M06-HF predicts that C$_{18}$H$_4$I$_4$N$_4$S$_4$ (P$\bar{1}$) (at p = 6 GPa) has a calculated smallest direct gap of 6.662 eV.